DFT results

We ran r2SCAN on O replacing N (next to 3 In and 3 Sc) in ordered Sc0.75In0.25N (space group R-3m) (x_O = 6.25%) and found that its calculated widest gap in the density of states around EF is 1.067 eV and its calculated occupied-unoccupied gap is 0.000 eV. When a 2D form of ZrSnSe4 is calculated with RPBE (remark: doubtful), the workfunction is 5.61 eV.